Computed values

| Formula | Symmetry | Functional | Plasma frequency [eV] | rms Fermi velocity √⟨v_F²⟩ [×10⁶ m/s] | Electron–phonon coupling-weighted log-average phonon energy ħω_log [meV] | ħω̄_2 [meV] | Electron-phonon coupling constant λ times mean square phonon energy [meV²] | Phonon energy at 50% of the integrated e-ph coupling strength λ [meV] |
|---|---|---|---|---|---|---|---|---|
| Sc4GeSe3 | I4/mmm | r²SCAN | 4.2 | 0.58 | 20 | 22 | 150 | 22 |